{"compound": "isolated Mo adatom on Cu(100) with 25% Co in the top layer", "method": "DFT-PBEsol", "remark": "functionals disagree on its spin; the added element's arrangement is assumed", "d_min(adatom–Cu) at the saddle point of the lowest-energy hopping path [angstrom]": 2.38, "perpendicular height at the transition state for the most favourable hop, referenced to the clean surface's highest atom [angstrom]": 1.82, "QTAIM (Bader) charge at the saddle point of the lowest-barrier hop [e]": 0.37, "abs(m_s) of the adatom from Hirshfeld partitioning, saddle point of the lowest-barrier hop [μB]": 3.65}